First-principles data

Crystal  Space group  Method  Result
TiZrS2Se2  P3m1  PBE+D3(BJ)  density 4.732 g/cm^3; average nearest-neighbour interatomic distance 2.527 Å; unit-cell parameter a 3.558 Å; length of lattice vector c 11.56 Å; mean bond length between the Zr site and its 6 nearest neighbours 2.596 Å
LiPZr2O6  P4/mmm  DFT (PBE)  density 3.815 g/cm^3; average nearest-neighbour interatomic distance 2.202 Å; unit-cell parameter a 4.090 Å; length of lattice vector c 8.233 Å; mean bond length between the P site and its 12 nearest neighbours 2.753 Å